Computed values

| formula | space group | functional | magnetic moment [Bohr magnetons per atom] |
|---|---|---|---|
| ordered Mg₀.₅Zn₂.₅Ir | No. 123 | r2SCAN meta-GGA | 0.00 |